DFT results

Calculations on Sb2Te3 (R-3m) ((0001) biaxial strain, ε∥ = +1%, ε⊥ = 0) with HSE06+D3(BJ) (remark: doubtful: the step to a band edge, which was taken from another method's bands, may not hold here) yield a calculated band gap Eg of 0.00 eV. Experimentally, unstrained Sb2Te3 (R-3m) has a band gap of 0.3 eV (300 K). Calculations on Ca3Ga2O5Cl2 (I4/mmm) (-1% uniaxial strain along [110]) with PBE+D3(BJ) yield a strain energy per atom of 0.963 meV/atom and a uniaxial tensile stress (negative in compression) of -2.074 GPa. With LDA, we obtain for Cu5Ni2 (R-3m) a N(E) within ~0.2 eV of EF of 0.523 states/eV per atom. With PBEsol, we obtain for half-Heusler FeNbSb (shear strain of +6.75% between the [001] and [110] directions) (remark: without LO-TO splitting) a highest-frequency Γ mode without LO–TO splitting of 290 cm⁻¹. With MACE-MPA-0 (machine-learned potential), we obtain for Fe3Co2Ni (P4/mmm) a ΔHf of -0.01 eV per atom. Calculations on RuTaO4 (Cmmm) with PBE yield a magnetic moment per atom of 0.07 μB/atom. Calculations on Ta2SrBa3O9 (P-3m1) ((11-20) biaxial strain, ε∥ = +1.6%, ε⊥ = 0) with PBEsol (remark: doubtful) yield a strain energy per atom of 5.239 meV/atom. With PBE+D3(BJ), we obtain for AuBiH4 (Cmmm) (at 3 GPa) a lattice parameter a of 6.328 Å, a b of 6.809 Å, a D_calc of 9.649 g/cm³, a shortest Bi nearest-neighbour distance of 2.136 Å, a largest Bi–ligand distance in the first coordination shell of 2.136 Å and a ΔV/V0 of -7.004 %. Calculations on L10 ZnPt (P4/mmm) with LDA yield a N(E) within ~0.2 eV of EF of 0.206 states/eV per atom and a mean Fermi velocity ⟨vF⟩ of 11.89 10⁵ m/s. With PET-OMat-S (machine-learned potential), we obtain for TaSi5C6 (P31m) a bulk modulus of 198 GPa. Calculations on Si6C5Ge (Cm) (-4.5% (010) biaxial strain) with PBEsol yield a N(E) within ~0.4 eV of EF of 0.054 states/eV per atom and a direction-averaged in-plane stress σip (positive for tension) of -19.63 GPa. With SevenNet-0 (machine-learned potential), we obtain for Sc2YAlO6 (P-6m2) (remark: without LO-TO splitting) a highest-frequency Γ mode without LO–TO splitting of 820 cm⁻¹.